rutile SnO2 in P42/mnm, Nb on Sn's site next to a vacancy of Sn, charge -2, spin 1/2, about C1 symmetry, nucleus: Sn with 6 O at 2.02 to 2.07 Å, 2.06 Å from the atom with the most spin
functional: HSE06
remark: the isotropic part lacks core polarization
principal ¹¹⁹Sn hyperfine coupling constant of smallest magnitude: 240 MHz
intermediate-magnitude principal value of the ¹¹⁹Sn hyperfine tensor: 248 MHz
largest-magnitude principal value of the ¹¹⁹Sn hyperfine tensor: 260 MHz